DFT results

Calculations on the neutral point defect Fe_Sc in LiNbO3-type ScFeO3 (R3c) (40-atom supercell) with DFT-PBEsol yield a total spin magnetic moment of the cell of 5 μB and a maximum local spin moment of 4.013 μB.
Calculations on PdNiGeSi (Pmc21) with SevenNet-0 (machine-learned potential) (remark: without LO-TO splitting) yield a highest optical phonon frequency at Γ of 316 cm⁻¹.
With PET-MAD-S 1.6 (machine-learned potential), we obtain for the (111) surface of Sc3In (Pm-3m) (5.2 Å film) a surface energy per unit area of 1.28 J/m².
With SevenNet-0 (machine-learned potential), we obtain for a (11-20)-oriented trigonal Cu2InAlO4 surface (P-3m1) (film thickness 7.7 Å) a surface energy per unit area of 0.59 J/m².
Calculations on a two-dimensional structure of monoclinic InGaSeTe (Cm) (1 ML) with PBE+D3(BJ) yield a formation energy from the elements of -0.31 eV atom⁻¹.
With DFT-PBEsol, we obtain for a (001)-oriented orthorhombic CaBi2 surface (Cmcm) (film thickness 6.8 Å) a vacuum work function of 3.96 eV.
Calculations on hcp elemental cadmium (P63/mmc) (ε_biaxial = +2%, strain plane (0001)) with DFT-PBEsol (remark: doubtful) yield a density of states N(E) averaged over approximately EF ± 0.4 eV of 0.330 states/eV per atom.
With DFT-PBEsol, we obtain for Ti2HfCN2 (I4/mmm) an average volume per atom of 10.4 A^3/atom.
Calculations on a (11-20)-oriented rhombohedral In3Ga2PAs4 surface (R3m) (film thickness 8.4 Å) with PET-OMat-S (machine-learned potential) yield a surface energy per unit area of 0.47 J/m².
Calculations on the point defect S_N in orthorhombic AgNO2 (silver(I) nitrite) (Imm2) (sublattice concentration 1/8) with r²SCAN+D3(BJ) yield a total spin magnetic moment of the cell of 1 μB and a maximum local spin moment of 0.136 μB.
Calculations on the (11-20) face of rhombohedral Sc2O3 (scandium sesquioxide) (R3m) (film thickness 5.1 Å) with rigid-ion Morse (force field) yield a surface energy per unit area of 1.30 J/m².
With vdW-DF, we obtain for orthorhombic TaWN2 (Pmm2) a density of states N(E) averaged over approximately EF ± 0.4 eV of 0.398 states/eV per atom.
With DFT-PBE, we obtain for a (010)-oriented monoclinic AlB2N3 surface (Cm) (film thickness 6.6 Å) a CBM depth below vacuum of 2.84 eV.
Calculations on monoclinic Co2Cu (C2/m) with MEAM (force field) yield a polycrystalline shear modulus in the Voigt-Reuss-Hill approximation of 69.58 GPa, an E_Hill of 183.9 GPa, a VRH Poisson's ratio of 0.322, an aggregate compressional wave velocity VP of 5.502 km/s, a transverse elastic wave velocity in the polycrystal of 2.820 km/s and an elastic-constant Debye temperature TD of 416.9 K.
Calculations on tetragonal Ag4TiS4 (I-42m) with PET-MAD-S 1.6 (machine-learned potential) (remark: without LO-TO splitting) yield a highest optical phonon frequency at Γ of 407 cm⁻¹.
With DFT (LDA), we obtain for cubic HfSiO4 (hafnium(IV) silicate) (F-43m) a calculated largest energy gap near the Fermi level of 4.705 eV and a calculated HOMO-LUMO energy gap ΔEHL of 4.705 eV. As measured, HfSiO4 (amorphous) has a band gap of 6.0 eV.